Crystal	Space group	Case	Theory	Remark	Result
Au3Ag4	Immm, orthorhombic	+2.25% uniaxial strain along [100]	PBEsol	-	electronic DOS in a window of about ±0.2 eV centered on the Fermi energy 0.253 states/eV per atom; energy relative to the unstrained structure 1.870 meV atom⁻¹; applied uniaxial stress (σ > 0 for tension) 1.721 GPa
HfNbIr6	Fm-3m	-	MS1	-	electronic DOS in a window of about ±0.2 eV centered on the Fermi energy 0.517 states/eV per atom
Mn8O	Fm-3m, cubic	-	PBEsol	doubtful	electronic DOS in a window of about ±0.2 eV centered on the Fermi energy 0.954 states/eV per atom; spin polarisation of the electronic states near the Fermi level 40.13 %; Voigt–Reuss–Hill shear modulus 141.9 GPa; Young's modulus (Voigt–Reuss–Hill average) 353.2 GPa; c11 374.0 GPa; c12 158.1 GPa
TiMoS2Se2	P3m1	+3% uniaxial strain along [11-20]	MGGAC	-	electronic DOS in a window of about ±0.2 eV centered on the Fermi energy 0.239 states/eV per atom
CaCd	Pnma	on the lattice of CaZn	optPBE-vdW	-	electronic DOS in a window of about ±0.2 eV centered on the Fermi energy 0.796 states/eV per atom
Ag3Sb2	Ibam, orthorhombic	-	HSE06	-	electronic DOS in a window of about ±0.2 eV centered on the Fermi energy 0.362 states/eV per atom
Ru4IrRhSi2	P-4m2, tetragonal	-	HSE06	-	electronic DOS in a window of about ±0.2 eV centered on the Fermi energy 0.669 states/eV per atom
ZrFeGa5	P4/mmm, tetragonal	-	r²SCAN	-	electronic DOS in a window of about ±0.2 eV centered on the Fermi energy 0.327 states/eV per atom